First-principles data

When an In atom (bonded to 5 O at 1.99 to 2.46 Å) in amorphous In-Ga-Zn-O (In:Ga:Zn = 5:1:3) (quenched sample no. 4, free of defects) is calculated with LAK on r2SCAN geometries (remark: such values missed their lab check, which had only other elements; a learned potential made the glass), the indium-115 quadrupolar coupling C_Q is -395 MHz. When a Cl substitutional in diamond (carbon) (BTE-RTA, T = 300 K, q = +1, n_def = 1e20 cm⁻³, carrier-phonon scattering not included) is calculated with HSE06 (partly with r2SCAN force constants) + T-matrix and Boltzmann transport (remark: the same calculation in r2SCAN missed its lab check on dopants that give free carriers; from a small supercell, whose images affect the defect strongly), the phonon frequency at 50% thermal conductivity accumulation is 4.7 THz and the phonon mean free path (MFP) at which cumulative κ reaches 50% of the total is 2000 nm. When (La, Al) co-substituted perovskite SrTiO3 (1 La on Sr sites and 1 Al on Ti sites per 4 formula units) (lowest arrangement found, (001) film clamped to the lattice of LaNiO3, space group P2, pseudocubic axes a ≤ b) is calculated with PBEsol on r2SCAN+rVV10 geometries (remark: not checked against measurements; for one orientation of the dopants), the a-axis Born effective charge averaged over the O atoms is -2.91 e, the avg. O Born effective charge (BEC, bb component) is -2.99 e and the mean cc component of the Born effective charge tensor of O is -2.92 e. We ran HSE06 on r2SCAN geometries on an O vacancy (charge +1; the missing O was bonded to 3 In; nearest metals In at 2.0 Å, In at 2.1 Å, In at 2.9 Å, In at 3.2 Å and In at 3.7 Å) in a-InZnO (In:Zn = 2:1) (remark: not checked against measurements; a learned potential made the glass; it may ionize in a larger cell; this form is never the stable one in HSE06) and found that its RMS field spread σB of the whole In, Ga and H EPR hyperfine pattern about its center of gravity is 434.7 mT, its RMS field spread σB of the whole In, Ga and H EPR hyperfine pattern about its center of gravity (largest single-nucleus contribution excluded) is 54.0 mT and its spin participation ratio (as a fraction of a cell of about 170 atoms) is 0.047. We ran scalar-relativistic r2SCAN on the Si + Y system (two neutral atoms in free space) (spin-polarized (unrestricted), lowest state found) and found that its Nα − Nβ at R = 1.1 Å is 1, its Nα − Nβ at R = 1.2 Å is 1, its Nα − Nβ at R = 1.3 Å is 1, its Nα − Nβ at R = 1.4 Å is 1, its Nα − Nβ at R = 1.5 Å is 1 and its Nα − Nβ at R = 1.6 Å is 1. We ran r2SCAN+rVV10//rev-vdW-DF2 on the reaction CHCC(C)CHCHC* + O* → CCHCHC(C)CC* + OH* on Ir(211) (remark: the same calculation in rev-vdW-DF2 missed its lab check) and found that its ETS − EIS, with the reactants adsorbed separately as the initial state is 1.60 eV. We ran HISS + transition-state theory with r2SCAN prefactors on oxygen vacancy (V_O) in amorphous indium gallium zinc oxide with In:Ga:Zn = 5:1:6 (independent structural model 7 with 162 atoms) (remark: a learned potential made the glass; not checked against measurements; the highest saddle's energy is only estimated; corrected for the glass's own relaxation) and found that its activation energy for defect diffusion (charge +2, 100–400 °C) is 1.38 eV and its log10 of the Arrhenius prefactor of the diffusivity in cm²/s for charge +2 between 100 and 400 °C is -2.1. We ran scalar-relativistic LDA on an isolated pair of neutral Al and Zr atoms (lowest electronic state found, relative to the separate atoms) (remark: not checked against measurements) and found that its pair interaction energy at an interatomic distance of 0.2 Å is 9705.5 eV, its pair interaction energy at an interatomic distance of 0.25 Å is 5980.5 eV, its pair interaction energy at an interatomic distance of 0.3 Å is 3891.6 eV, its pair interaction energy at an interatomic distance of 0.35 Å is 2668.7 eV, its pair interaction energy at an interatomic distance of 0.4 Å is 1914.8 eV and its pair interaction energy at an interatomic distance of 0.45 Å is 1413.3 eV. When PdLi2H2 in I4/mmm, tetragonal (structure optimized with r2SCAN) is calculated with r2SCAN+SOC, the G/A (ballistic) across (001) is 0.0565 ×10¹⁵ S/m², the G/A (ballistic) across (100) is 0.253 ×10¹⁵ S/m², the G/A (ballistic) across (110) is 0.252 ×10¹⁵ S/m², the G/A (ballistic) across (101) is 0.243 ×10¹⁵ S/m² and the G/A (ballistic) across (111) is 0.248 ×10¹⁵ S/m². We ran DFT-r2SCAN on As_N at a c-type screw threading dislocation in gallium mononitride in P6_3mc, hexagonal (b = [0001], line direction [0001], lowest-energy core found, one defect every 10.4 Å along the line) and found that its d_min(As–X) in bulk, X = any neighboring atom, charge state 0 is 2.26 Å, its Löwdin charge of As in the bulk, charge state 0 is -0.21 e and its V_rel in bulk (charge state 0) is 17.1 Å³. We ran DFT-HSE06 on a substitutional Cr impurity at the Li site in trigonal lithium metaniobate (remark: a further charge may be stable; this method missed its lab check) and found that its q_max (stable charge states) is 5 e and its lowest charge state that is stable is 0.00 e. When a surface Al atom (bonded to 6 Ru and 4 Al, and to Si of the adsorbate; 0.1 Å below the adsorbate-free surface's top heavy atom) beside reacted SiMeCl3 (split into CH3Si (on Al and Ru) and 3 × Cl (on Al and Ru)) on bare RuAl(110) (coverage 1.00 per nm²) is calculated with r2SCAN ΔSCF on r2SCAN+rVV10 geometries (remark: its lab check passed, but had no case like this; other products may be lower), the Al 2p3/2 binding energy shift relative to the substrate peak is 0.32 eV, the initial-state part of BE(Al 2p3/2) − BE(substrate Al 2p3/2) is 0.46 eV and the relaxation contribution to the Al 2p3/2 chemical shift with respect to the substrate peak is -0.14 eV. When Al0.67Sc0.33N (wurtzite), In content 12.5% of cation sites (stress-free, Al26Sc16In6N48 SQS supercell, one configuration) is calculated with DFT-r2SCAN (remark: not checked against measurements), the a-axis length is 3.314 Å and the c-axis lattice parameter is 5.114 Å. We ran transition-state theory on r2SCAN+rVV10 on the reaction Ru(dmbd)(CO)3 → C9H9O3Ru* + H* (by C-H scission; Ru(dmbd)(CO)3 = tricarbonyl(2,3-dimethylbutadiene)ruthenium) at a full inhibitor layer of 3-hexyne (bound by hexyne → C6H9* + ½ H2; 3.2 per nm²), less one molecule per cell, on bare Ru(0001) (1.57 nm² cell, gas at 10 Pa) (remark: not checked against measurements; a product has no bond to the surface, and might desorb; with estimated vibrations) and found that its log10(k_rev/s⁻¹) at 250 °C is 11.5. When the F-43m SiGe host with phosphorus incorporated at 3.7% of the silicon lattice positions (8.7×10²⁰ cm⁻³) (ordered alloy phase, periodic dopants in the neutral charge state, undoped r2SCAN lattice vectors, spin-orbit effects omitted) is calculated with DFT-r2SCAN (remark: not checked against measurements), the energy shift of the top of the valence band on doping, with the cores of the host atoms lined up is -0.060 eV, the fraction of spectral weight preserved at the valence band edge is 98 %, the P character of the VBM is 1.5 %, the doping-induced conduction band edge shift (aligned at the host cores) is -0.057 eV, the spectral weight PKm(k) of the conduction band edge state is 97 % and the P share of the CB edge is 3.8 %. We ran PBEsol at r2SCAN's lattice on a complex of interstitial H and a substitutional C impurity at the B site in zinc-blende boron nitride (charge state +1, C_3v symmetry) and found that its defect bond length d_H-N from a single-k-point calculation in the 96-site supercell is 1.062 Å, its r(H···N) (defect H to nearest acceptor it faces, 96-site cell, 1×1×1 k-mesh) is 2.022 Å and its defect bond length d_C-H from a single-k-point calculation in the 96-site supercell is 1.243 Å. When the gas-phase dissociative ionization e⁻ + CoCp → Co + Cp⁺ + 2 e⁻ is calculated with CCSD(T)//ωB97X-D3(BJ) (remark: not checked against measurements), the thermodynamic threshold energy at 0 K is 11.87 eV. We ran DFT-r2SCAN on S segregated at the Σ9 (114)[1-10] symmetric tilt grain boundary in fcc Rh (solute coverage of one atom per 1.23 nm²) (remark: only its sign was checked against measurements; the host has moments that may be an artifact; the fracture surfaces are metastable) and found that its ΔW_sep per solute atom (Rice-Wang), solute at the most stable site of either fracture surface, negative for embrittlement is -3.06 eV and its ΔW_sep (solute at its lowest-energy fracture-surface site) is -0.40 J/m2. When interstitial P in cubic scandium(III) oxide in Ia-3, cubic (using elemental reference phases for the atomic chemical potentials) is calculated with DFT-HSE06 (remark: a lower state may be missing; not checked against measurements), the formation energy with the Fermi level at midgap is 3.16 eV, the thermodynamically stable charge state at EF = E_VBM + Eg/2 is 3 e, the defect formation energy of the +3 charge state for EF at the valence band edge is -5.41 eV, the defect formation energy of the +1 charge state for EF at the valence band edge is 1.73 eV and the defect formation energy of the -1 charge state for EF at the valence band edge is 9.60 eV. When R-stacked bilayer H-MoTe2 along the AbA BcB → AbA CaC sliding path (out-of-plane pressure of 8 GPa, stacking labeled bottom to top, anions in uppercase) is calculated with r2SCAN+rVV10 (remark: this method missed its lab check), the width of a shear stacking boundary according to the Frenkel-Kontorova model is 1.70 nm. We ran DFT-r2SCAN on an In atom (bonded to 5 O; 3.16 Å from the defect) at an O vacancy holding one H (charge +1; as H on metal; the missing O was bonded to 1 In, 1 Ga and 1 Zn; nearest metals Zn at 1.9 Å, In at 2.2 Å, Zn at 2.7 Å, Ga at 2.9 Å and In at 3.2 Å) in amorphous InGaZnO4 of low density (5.24 g/cm³) (remark: such values missed their lab check, which had only other elements; a learned potential made the glass) and found that its indium-115 quadrupolar coupling C_Q is 162 MHz and its EFG tensor asymmetry is 0.69. We ran PBEsol + Landauer transport on the symmetric tilt grain boundary (103)[010] of C11b-type MoSi2 (remark: the same calculation in r2SCAN missed its lab check on pure metals' clean boundaries; sensitive to the cell, as the crystal has few channels) and found that its specific resistance is 7.22 fΩ m², its average probability of electron reflection is 52.9 % and its Landauer conductance per unit area is 0.07325 ×10¹⁵ S/m². We ran DFT-PBEsol on the band of the rock of SiH3 bonded to O (mixed with the bend of OH bonded to two Al; the higher in wavenumber of 2 such; one mode per cell) at the reacting site after the step O-H* + SiH3(NSi2H6) → O-SiH3* + disilazane on hydroxylated α-Al2O3(0001), with 15.3 bridging OH per nm² (1.4 nm² cell) (remark: not checked against measurements; the product may have lower forms) and found that its integrated IR absorption intensity per cell, polarised along the surface normal is 0.2 km/mol. We ran r2SCAN+rVV10 on Mo-doped polar orthorhombic (Pca2_1) HfO2 with Mo on 12.5% of the cation sites and compensating vacancies on 6.25% of the cation sites (stress-free, Hf26Mo4O64 SQS supercell, one configuration) and found that its mass density ρ is 9.461 g/cc and its ω_eff of the polar phonons is 283 cm-1.